First-principles data

According to r2SCAN meta-GGA, MnSi$_{2}$ (101) (P4/mmm) (non-spin-polarized) has a work function of 4.5 eV.

At the r²SCAN+rVV10 level, Pd$_{4}$Th$_{3}$ (41$\bar{5}$0) (R$\bar{3}$) shows a work function of 3.3 eV.